DFT results

compound; functional; remark; refractive index at 1550 nm
Se₆₀Ge₁₉In₁₆As₅ glass; r²SCAN with HSE06's shift; a learned potential made the glass; 2.796
Te₆₇As₃₃ glass; r²SCAN with HSE06's shift; a learned potential made the glass; 4.596
amorphous Ge39Ga21Se40; r²SCAN with HSE06's shift; a learned potential made the glass; 3.848
amorphous Ge27Sb7Se56Te10; r²SCAN with HSE06's shift; a learned potential made the glass; 2.793
Se₆₁Si₃₉ glass; r²SCAN with HSE06's shift; a learned potential made the glass; 2.174
Te₅₀Ge₃₁S₁₉ glass; r²SCAN with HSE06's shift; a learned potential made the glass; 3.701
amorphous As28Ge18Se54; r²SCAN with HSE06's shift; a learned potential made the glass; 2.788
Ge₄₀Se₄₀Te₂₀ glass; r²SCAN with HSE06's shift; a learned potential made the glass; 3.417